DFT results

r²SCAN gives La2 Ni1 Pd1 Si4 in Amm2 an average Bader volume of La of 21.0 Å³, an average Bader volume of Ni of 14.9 Å³, an average Bader volume of Pd of 20.2 Å³ and an average Bader volume of Si of 18.4 Å³.
r²SCAN gives Au1 C1 Ir1 Y2 in P4/mmm an average Bader volume of Y of 14.8 Å³, an average Bader volume of Ir of 24.2 Å³, an average Bader volume of Au of 30.5 Å³ and an average Bader volume of C of 11.8 Å³.
r²SCAN+U+rVV10 gives Bi1 I6 Mn1 Rb1 in P312 an average Bader volume of Rb of 30.3 Å³, an average Bader volume of Bi of 24.6 Å³, an average Bader volume of Mn of 13.8 Å³ and an average Bader volume of I of 53.2 Å³.
r²SCAN gives Al2 Ni4 Y3 in C2/m an average Bader volume of Y of 16.3 Å³, an average Bader volume of Ni of 21.9 Å³ and an average Bader volume of Al of 12.4 Å³.